First-principles data

Ba3NF3 [P21/m], As substituting for N, 1 in 4 by HSE06 -> lattice constant a 7.742 Å, lattice constant b 4.164 Å, unit cell dimension c 10.73 Å, avg. dopant–NN distance (6 neighbors) 3.072 Å, relative variation of the volume per atom 5.894 %
Cu5Ge [Cmmm] by r²SCAN -> lattice constant a 3.660 Å, lattice constant b 10.77 Å, unit cell dimension c 3.666 Å